First-principles data

cubic HfSrO$_{3}$ / LAK / electron effective mass m*: 0.50 m₀